V_O with added S near the a-SiO2/a-InGaZnO4 interface, 1.3 Å deep in a-InGaZnO4, measured from interface 1; TASK (remark: one site in one model; shallow levels aren't counted; the passivant doesn't stay bonded at the defect; includes a wider rearrangement of the stack; a more oxidized form may be more stable; its depth differs with its charge); stable charge with the Fermi level at the VBM of amorphous InGaZnO4 6 e